Simulation summary

The reaction SiH3CH3(g) → SiH2CH3* + H* (dissociative adsorption) at two bonded surface atoms (bare Ge and bare Ge) on otherwise H-terminated Si(110) (1.25 nm² supercell) was studied in transition-state theory on r2SCAN+rVV10 (remark: this method missed its lab check on barriers), where its log10 of the rate coefficient in s⁻¹ for crossing the barrier out of the adsorbed state at 800 °C equals 8.8 and its log10 of the rate coefficient in s⁻¹ for crossing the barrier out of the adsorbed state at 1000 °C equals 9.3. Within transition-state theory on rev-vdW-DF2//r2SCAN+rVV10, the etch step (*Si)SiI3 → *SiI + SiI2(g) (SiI2 leaving) on H/Si(111) at a coverage of one H on every top-layer Si atom (cell area 1.15 nm²) (remark: r2SCAN+rVV10 missed its lab check on barriers) is found to have a log10 of the barrier-crossing rate constant in s⁻¹ at 25 °C of -8.2, a log10 of the barrier-crossing rate constant in s⁻¹ at 250 °C of 0.9 and a log10 of the barrier-crossing rate constant in s⁻¹ at 600 °C of 5.7. The etch step (*O)3Si(CH3) + HF(g) + H2O(g) → (*O)3SiF + CH4(g) + H2O(g) (HF replacing CH3, with H2O as the proton's relay) on amorphous SiO₂ with a surface Si-CH₃ density of 4.1 nm⁻² (at the Si atom initially coordinated to three O at 1.61, 1.64 and 1.66 Å and one C at 1.84 Å, breaking the 1.84 Å bond, 1.45 nm² supercell) was studied in transition-state theory on HSE06-D3(BJ)//r2SCAN+rVV10 with a ωB97M-V cluster correction (remark: r2SCAN+rVV10 missed its lab check on barriers; a lower path may exist; may include the release of crowding strain; one patch of a glass that a learned potential made; one site of one small amorphous model), where its common logarithm of the rate coefficient in s⁻¹ for crossing the barrier from the adsorbed state at 25 °C equals -30.2, its common logarithm of the rate coefficient in s⁻¹ for crossing the barrier from the adsorbed state at 250 °C equals -12.3 and its common logarithm of the rate coefficient in s⁻¹ for crossing the barrier from the adsorbed state at 600 °C equals -2.8.